According to optB88-vdW//rev-vdW-DF2, an adlayer of CH3 on Al-terminated D023-ZrAl3(110) (1.47 nm² cell) (remark: not checked against measurements; the surface itself rearranges; at best metastable in rev-vdW-DF2) has a coverage-averaged adsorption energy at 10.9/nm², per adsorbate, negative when stable of -1.79 eV.